Calculated properties

Task: estimate the DFT (r2SCAN) result for Zr2W2C3 (R3m).
Answer: density of states within about 0.4 eV of the Fermi level 0.367 states/eV per atom

Task: estimate the DFT (PBE) result for the (1 1 1) Ag surface (film thickness 4.8 Å).
Answer: density of states within about 0.2 eV of the Fermi level 0.296 states/eV per atom

Q: What does SevenNet-l3i5 (machine-learned potential) give for the (11-20) ScZnAlO4 surface (R3m) (film thickness 4.8 Å)?
A: The surface energy is 1.3 J/m2.

Q: What does PET-OMat-S (machine-learned potential) give for a neutral Ge-on-Si antisite in SiGe (P3m1) (36-atom cell, Si-rich)?
A: The formation energy is -0.1 eV.

Task: estimate the DFT (PBE) result for the (11-20) anti-CdI2-type Ti2O surface (film thickness 6.0 Å).
Answer: mean distance to the nearest neighbour 2.027 Å, distance between the film's outermost nuclei 4.274 Å and shortest distance between two atoms 1.982 Å

Task: estimate the LAK result for the (10-10) Pb6S5Se surface (P-3m1) (film thickness 11.1 Å).
Answer: ionization potential 5.1 eV

Task: estimate the BLYP result for a (001) film of TaC (about 11 Å thick, with Nb for the outermost Ta).
Answer: density of states within about 0.2 eV of the Fermi level 0.343 states/eV per atom

Q: What does r2SCAN+D3(BJ)-ATM give for a neutral Ag vacancy (site 4 of 4) in Ag6InSn (Pmm2) (32-atom cell)?
A: The density of states within about 0.4 eV of the Fermi level is 0.288 states/eV per atom.

Task: estimate the DFT (LDA) result for a 2D form of 1T-CrTe2 (thickness 1 layer).
Answer: work function 5.4 eV

Task: estimate the MACE-MPA-0+D3(BJ) (machine-learned potential) result for ordered Hf0.6Zr0.4S2 (C2/m).
Answer: bulk modulus 47 GPa

Task: estimate the PBE+D3(BJ) result for a neutral H interstitial in HfSnSe4 (P-3m1) (24-atom cell).
Answer: largest shift of a host atom 0.360 Å

Task: estimate the rSCAN result for the (0 1 0) ordered GeS0.5Te0.5 surface (Cm) (film thickness 4.0 Å).
Answer: ionization potential 5.3 eV

Task: estimate the MACE-MPA-0+D3(BJ) (machine-learned potential) result for Zr2GeSiO8 (I-4).
Answer: formation energy -3.0 eV/atom

Task: estimate the DFT (PBEsol) result for Ti_{Mn} in L21 Co2MnGa (1 out of 8).
Answer: density of states within about 0.4 eV of the Fermi level 0.573 states/eV per atom, spin polarisation near the Fermi level 63.64 %, net spin moment of the cell 29.48 μB and largest spin moment on one atom 2.642 μB

Q: What does DFT (PBE) give for Ga3AlAs2Sb2 (P3m1) (remark: without LO-TO splitting)?
A: The highest zone-center phonon is 315 cm-1.

Q: What does PBE+D3(BJ) give for ordered SiSe1.5S0.5 (Cm)?
A: The hole mass (harmonic mean over directions) is 1.339 m_e and the energy of mixing from SiSe2 and SiS2 in the Ibam structure is 3.635 meV/atom.